First-principles data

| crystal | space group | system | functional | remark | result |
|---|---|---|---|---|---|
| tetragonal CuIn₂AsSe₂ | I-4m2, tetragonal | (001) biaxial strain, ε_∥ = +3%, ε_⊥ = 0 | BEEF-vdW | - | lowest optical phonon at the zone centre (negative if imaginary) 43.07 cm⁻¹ |
| triclinic Cs₃RbTlBr₅ | P1, triclinic | - | HSE | - | volume 46.2 Å³/atom |
| Bi4TeSO12 | C222 | - | rMS-RPBEl | doubtful: the cell and its end members may not have kept one structure | energy of mixing from Bi2TeO6 and Bi2SO6 in the Ccce structure 21.48 meV/atom |
| hexagonal Y₃NiAl₅ | P-62m, hexagonal | - | r²SCAN | - | volume 20.0 Å³/atom |
| 2H-AgAlO₂ | - | - | MS-PBEl | - | calculated smallest direct gap 2.821 eV |
| hexagonal BaPtSe | P6₃/mmc, hexagonal | lattice fixed to that of BaPtTe | HSE | - | calculated band gap 0.00 eV |
| rhombohedral BaSrAgZn | R3m, rhombohedral | - | r²SCAN+D3(BJ)-ATM | - | density of states within about 0.2 eV of the Fermi level 0.831 states/eV per atom |
| tetragonal ScSnTe | P4/nmm, tetragonal | 1 GPa | HSE | - | volume 24.7 Å³/atom |